- Ir5Ge7 (I4mm), Fe incorporated on the Ir sublattice (Fe_{Ir}) (5-fold site), substitution level 1/15: PET-OMat-S (machine-learned potential) substitution energy 0.44 eV
- Sc10Ga3Sb3 (P-62m), neutral Ga on the Sb site (Ga_{Sb}), 32-atom supercell, referenced to the pure elements: r²SCAN+SOC (remark: doubtful: it includes the strain energy of another functional's geometry) defect formation energy 0.90 eV
- Sr2CaAg2Al7 (C2/m), neutral Sr vacancy (V_{Sr}), 36-atom supercell, referenced to the pure elements: SevenNet-0 (machine-learned potential) defect formation energy 1.20 eV
- WP4 (C2/c): r²SCAN energy of formation -0.30 eV/atom
- Hf3Sn2Se5Te5 (P1), neutral Se vacancy (site 5 of 5), 30-atom cell: r²SCAN+D3(BJ) density of states within about 0.4 eV of the Fermi level 0.300 states/eV per atom
- Cu3Si2 (R-3m), (10-11) surface, 4.6 Å thick layer: PET-OMat-S (machine-learned potential) surface energy 1.02 J/m2
- PtCuAl (F-43m), (110) surface, 8.2 Å thick layer: r²SCAN density of states within about 0.2 eV of the Fermi level 0.368 states/eV per atom
- TiNbAlN (P-6m2), (11-20) surface, 6.0 Å thick layer: GAM (remark: doubtful: it includes the strain energy of another functional's geometry) surface energy 2.56 J/m2
- SrCuP (P-6m2): HSE06 calculated band gap 0.00 eV
- Sc12InAl3 (P4/mmm), Tl incorporated on the Al sublattice (Tl_{Al}) (site 2 of 2), substitution level 1/6: GAM (remark: doubtful: it includes the strain energy of another functional's geometry) substitution energy 0.74 eV
- Sn5S8Se2 (C2/m): r²SCAN+D3(BJ) lattice constant a 13.65 Å, lattice constant b 3.694 Å, lattice constant c 14.13 Å, density 4.706 g/cm³, mean distance to the nearest neighbour 2.582 Å, β of the conventional cell 92.66 °
- BaCaSrFeO6 (I-4): PET-OMat-S (machine-learned potential) energy of mixing from Ba2SrFeO6 and Ca2SrFeO6 in the I4/m structure 24.35 meV/atom